Mo(110) with a terrace F coverage of 3.6 nm⁻², etch step *MoF + *F → MoF2(g) (the Mo is an adatom, and takes F from the terrace), surface unit cell of 1.12 nm²; r2SCAN+rVV10; interatomic Mo-F distance in the activated complex (bond made by the reaction): 2.97 Å; Mo–F separation at the saddle point (shortest of 3 bonds broken in the reaction): 2.15 Å; Mo–F separation at the saddle point (longest of 3 bonds broken in the reaction): 3.19 Å; lower bound on the imaginary-mode wavenumber of the transition state: 121 cm⁻¹